Compound	Space group	Theory	Lowest optical vibration at Γ [cm⁻¹]
nickel(II) metavanadate (NiV₂O₆)	P2₁/c	r2SCAN	131